PBEsol ΔSCF on r²SCAN+rVV10 geometries gives a surface Ta atom (bonded to H and 10 Ta, and to Si of the adsorbate; level with the adsorbate-free surface's top heavy atom; one of 3 alike) beside reacted SiH4 (split into SiH (on Ta) and 3 × H (on Ta)) on clean Ta(110) surface (coverage 0.81 × 10¹⁴ cm⁻²) (remark: its lab check passed, but had no case like this; other products may be lower) an EB(Ta 4f7/2) (EF = 0, calibrated to one experimental line) of 21.79 eV and a XPS chemical shift of Ta 4f7/2 from the substrate component of 0.22 eV.